Calculated properties

Sc7Hf2 (P-31m, trigonal), neutral hydrogen interstitial defect (H_{i}), 27-atom simulation cell, Sc-rich chemical potentials
functional: HSE06
remark: doubtful: it includes the strain energy of another functional's geometry
formation energy: -0.82 eV

YPdAuIn (F-43m), neutral Y-on-In antisite, 32-atom cell, from the pure elements
functional: MS-PBEl
remark: doubtful: it includes the strain energy of another functional's geometry
formation energy: -0.32 eV

InGaN2 (Cc, monoclinic), neutral indium vacancy (V_{In}) (site 1 of 2), relative to the pure elements, supercell of 32 atoms
functional: PBEsol
formation energy: 6.13 eV

Sc5In3N8 (Pmmm, orthorhombic), neutral nitrogen vacancy (V_{N}) (site 1 of 4), relative to the pure elements, supercell of 32 atoms
functional: PBEsol
formation energy: 1.75 eV

CaLa2CoO6 (R-3, rhombohedral), neutral calcium-on-lanthanum antisite defect (Ca_{La}), relative to the pure elements, supercell of 30 atoms
functional: r²SCAN
remark: doubtful: the run may have ended in a false, metastable or unconverged electronic or spin state
formation energy: 3.00 eV

LiZnCl3, neutral chlorine vacancy (V_{Cl}) (4-fold site) in a sheet, relative to the pure elements, supercell of 40 atoms
functional: r²SCAN
formation energy: 4.01 eV

Ni9CuSi2 (P4/mmm, tetragonal), neutral copper vacancy (V_{Cu}), relative to the pure elements, supercell of 48 atoms
functional: r²SCAN
remark: doubtful
formation energy: 1.45 eV

WCr2BiO8 (Cmmm, orthorhombic), neutral oxygen vacancy (V_{O}) (next to 2 Cr), relative to the pure elements, supercell of 24 atoms
functional: HSE06
remark: doubtful: it includes the strain energy of another functional's geometry
formation energy: 0.65 eV

MnCu2Ga (P4/mmm, tetragonal), neutral manganese-on-copper antisite defect (Mn_{Cu}), relative to the pure elements, supercell of 32 atoms
functional: PBEsol
formation energy: 0.48 eV

Al3N2P (Cm, monoclinic), neutral phosphorus vacancy (V_{P}) (site 2 of 2), relative to the pure elements, supercell of 36 atoms
functional: HSE06
remark: doubtful: it includes the strain energy of another functional's geometry
formation energy: 1.90 eV

V3O7 (Pmmn), neutral O vacancy (site 1 of 3), 40-atom cell, O-rich
functional: MS1
remark: doubtful: it includes the strain energy of another functional's geometry
formation energy: 1.99 eV

Zr6CN2 (P-31m, trigonal), neutral interstitial carbon (C_{i}), relative to the pure elements, supercell of 27 atoms
functional: r²SCAN+D3(BJ)
formation energy: -2.28 eV